First-principles data

Compound & Symmetry & Case & Theory & Remark & ΔE_sub [eV] \\
\hline
BeHgTe₄Zn₂ & I4̄ & In(Zn) (site 2 of 2), 1 in 10 & WC & doubtful: it includes the strain energy of another functional's geometry & 1.02 \\